Calculated properties

## TaCo3 (P6_3/mmc), double counting: fixed, bands: r2scan, kelvin: 600
r²SCAN+DMFT at 600 K with a fixed double counting results
remark: with mostly assumed scattering
paramagnetic DMFT electronic thermal conductivity at 600 K: 33.7 W m⁻¹ K⁻¹

## CrMnSi4 (P6_222), double counting: fixed, bands: r2scan, kelvin: 600
r²SCAN+DMFT at 600 K with a fixed double counting results
remark: with mostly assumed scattering
paramagnetic DMFT electronic thermal conductivity at 600 K: 8.6 W m⁻¹ K⁻¹

## CoZn3 (P-6m2), double counting: fixed, bands: r2scan, kelvin: 600
r²SCAN+DMFT at 600 K with a fixed double counting results
remark: with mostly assumed scattering
paramagnetic DMFT electronic thermal conductivity at 600 K: 51.9 W m⁻¹ K⁻¹

## Sr3TiV2O9 (P-3m1), double counting: following, bands: r2scan, kelvin: 600
r²SCAN+DMFT at 600 K results
remark: with mostly assumed scattering
paramagnetic DMFT electronic thermal conductivity at 600 K: 5.8 W m⁻¹ K⁻¹

## LaMnB4 (Cmmm), double counting: fixed, bands: r2scan, kelvin: 600
r²SCAN+DMFT at 600 K with a fixed double counting results
remark: with mostly assumed scattering
paramagnetic DMFT electronic thermal conductivity at 600 K: 7.2 W m⁻¹ K⁻¹

## VPd2 (Immm), double counting: fixed, bands: r2scan, kelvin: 600
r²SCAN+DMFT at 600 K with a fixed double counting results
remark: with mostly assumed scattering
paramagnetic DMFT electronic thermal conductivity at 600 K: 39.9 W m⁻¹ K⁻¹

## Mg2NiIrO6 (P21/c)
r²SCAN+DMFT at 600 K results
remark: with mostly assumed scattering
paramagnetic DMFT electronic thermal conductivity at 600 K: 6.6 W m⁻¹ K⁻¹

## V2Co3Sn2 (P-4m2)
r²SCAN+DMFT at 600 K with a fixed double counting results
remark: with mostly assumed scattering
paramagnetic DMFT electronic thermal conductivity at 600 K: 4.4 W m⁻¹ K⁻¹